Calculated properties

DFT (r2SCAN) gives SnMgRb2O4 (space group I-4, tetragonal) a volume of 18 Å³ per atom.